HSE06 (relaxed in HSE06) run on interstitial molecular N₂ in amorphous indium zinc oxide (In:Zn = 1:1) (remark: a learned potential made the glass; not checked against measurements; a lower hop is often missed; one hop doesn't show how mobile it is) finished: site-to-site standard deviation of the lowest activation energy for a single N₂ hop (sites beside voids, charge 0) = 0.77 eV